Computed values

compound & case & functional & remark & d_min(Cl_molecule–W_surface) [angstrom] & d_min(Mo_molecule–W_surface) [angstrom] & height of the precursor Mo atom above the topmost heavy atom of the undisturbed layer [angstrom] & net Bader charge of the adsorbed molecule [e] \\
\hline
bare W(110) slab & MoCl5 adsorbed on a full inhibitor layer of 1,2,4-triazole (bound by triazole → C2H3N3*; 2.7 per nm²), 1.48 nm² supercell & r2SCAN+rVV10 & the inhibitors move aside, over an unknown barrier & 2.49 & 2.75 & 0.2 & -1.65 \\